Simulation summary

At the optB88-vdW//rev-vdW-DF2 level, the RuHCl(CO)₃ + H → RuCl(CO)₃ + H₂ reaction with all species adsorbed on Ru(0001) (remark: this method puts whole depositions too far uphill; a ligand is bound by another atom than usual) shows a reaction energy relative to isolated adsorbed species, without coadsorbate interactions of 0.09 eV.